AgCu₃O₂ [R3̄m, no. 166] by SevenNet-l3i5 (machine-learned potential) (remark: doubtful: it relaxed to a cell whose proportions differ from the given one's by over 8%) => elastic stiffness coefficient c11 90.84 GPa, elastic stiffness coefficient c12 79.05 GPa, elastic stiffness coefficient c13 65.72 GPa, elastic stiffness coefficient c33 79.21 GPa, elastic stiffness coefficient c44 1.67 GPa
AgAu2Bi [F-43m] by SevenNet-0 (machine-learned potential) => elastic stiffness coefficient c11 62.19 GPa, elastic stiffness coefficient c12 84.51 GPa, elastic stiffness coefficient c44 1.30 GPa